Simulation summary

ωB97M-V without VV10//ωB97X-D3(BJ) run on gaseous WCl5(thf), name: pentachloro(tetrahydrofuran)tungsten (remark: not checked against measurements) finished: isotropic static electronic polarizability = 25.5 Å^3